Crystal, Method, Remark, Result
Te on Se's site beside a vacancy of Se across the layer in free-standing monolayer 2H-WSe₂, HSE, "a lower bound, as the guest's own compounds aren't counted; not checked against measurements", "E_form (neutral, W-rich, solid Te reservoir) 1.90 eV; E_form (neutral, Se-rich, solid Te reservoir) 3.84 eV"
Ru interstitial inside the layer of free-standing monolayer 2H-WS₂, r2SCAN+rVV10, the same atoms are lower as another defect; not checked against measurements, formation energy in the 0 charge state from hcp Ru 5.78 eV
pair of O-on-Se defects facing each other across a suspended 2H-MoSe₂ monolayer, r2SCAN+rVV10, "a lower bound, as the guest's own compounds aren't counted; not checked against measurements", "neutral defect formation energy (Mo-rich, O from O₂ gas) -5.34 eV; neutral defect formation energy (Se-rich, O from O₂ gas) -3.30 eV"